Calculated properties

Q: What does DFT-PBEsol give for monoclinic B3 Ga1 N2 P2 in Pm?
A: The ΔH_f is -0.3 eV atom⁻¹.

Q: What does DFT-PBEsol give for monoclinic Ge2 In2 S7 in C2/m?
A: The ΔH_f is -0.2 eV atom⁻¹.

Task: estimate the PET-MAD-S 1.6+D3(BJ) (machine-learned potential) result for In2Al4P3Sb3 in P-4m2.
Answer: volume per atom 26 Å³/atom

Task: estimate the SOGGA11 result for tetragonal Co1 Pt2 W1 in I4/mmm (spins alternating (101) planes).
Answer: largest local magnetic moment (spin contribution) 0.460 μB